Simulation summary

- hexagonal GaN3Zr4 in P63/mmc, Cd interstitial: r2SCAN (remark: with one Ga atom pushed out of its site) volume that one added Cd atom takes up 13.4 Å³